Computed values

When bis(cyclopentadienyl)dimethylhafnium adsorbed on a full inhibitor layer of (dimethylamino)trimethylsilane (bound by SiMe3(NMe2) + H* → SiC3H9* + C2H7N; 2.5 per nm²) on a-HfO$_{2}$ slab with 6.7 surface OH per nm² (1.19 nm² supercell) is calculated with HSE06-D3(BJ)//r²SCAN+rVV10 (remark: not checked against measurements; one patch of a glass that a learned potential made), the E$_{ads}$ of the molecule (negative = bound) is -0.87 eV.
When (dimethylamino)trimethylsilane adsorbed on Cl- and NH-capped β-Si$_{3}$N$_{4}$(0001) (6.0 and 6.0 sites/nm², respectively) (1.50 nm² supercell) is calculated with rev-vdW-DF2//r²SCAN+rVV10 (remark: not checked against measurements), the E$_{ads}$ of the molecule (negative = bound) is -0.39 eV.
When (benzene)(1,3-cyclohexadiene)ruthenium adsorbed on a full inhibitor layer of acetylacetone (enol) (bound by Hacac → C5H7O2* + ½ H2; 3.4 per nm²) on clean (100)-oriented TiN surface (1.78 nm² supercell) is calculated with rev-vdW-DF2//r²SCAN+rVV10 (remark: not checked against measurements; its electronic state is in doubt), the E$_{ads}$ of the molecule (negative = bound) is -0.53 eV.
We ran HSE06-D3(BJ)//r²SCAN+rVV10 on HfCl4 adsorbed on a full inhibitor layer of HCOOH (bound by HCOOH + OH* → CHO2* + H2O; 4.1 per nm²), less one molecule per cell, on a-SiO$_{2}$ slab with 4.1 surface OH per nm² (1.45 nm² supercell) (remark: not checked against measurements; one patch of a glass that a learned potential made; the slab has a lower form) and found that its E$_{ads}$ of the molecule (negative = bound) is -1.07 eV.
We ran r²SCAN+rVV10 on MoCl5 adsorbed on a full inhibitor layer of (dimethylamino)dimethyl(octyl)silane (bound by SiMe2(nOct)(NMe2) → SiC11H26N* + CH3*; 1.3 per nm²) on bare tungsten(110) (1.48 nm² supercell) (remark: not checked against measurements; the inhibitors move aside, over an unknown barrier) and found that its E$_{ads}$ of the molecule (negative = bound) is -5.96 eV.
We ran optB88-vdW//r²SCAN+rVV10 on tetrakis(tert-butoxo)hafnium adsorbed on a full inhibitor layer of butanethiol (bound by BuSH → C4H9S* + ½ H2; 5.7 per nm²), less one molecule per cell, on bare ruthenium(0001) (1.57 nm² supercell) (remark: not checked against measurements) and found that its E$_{ads}$ of the molecule (negative = bound) is -1.14 eV.
We ran r²SCAN+rVV10 on tetrakis(dimethylamido)hafnium adsorbed on a full inhibitor layer of trichloro(propyl)silane (bound by Si(nPr)Cl3 → SiC3H7Cl2* + Cl*; 2.0 per nm²), less one molecule per cell, on bare copper(111) (1.48 nm² supercell) (remark: not checked against measurements) and found that its E$_{ads}$ of the molecule (negative = bound) is -1.25 eV.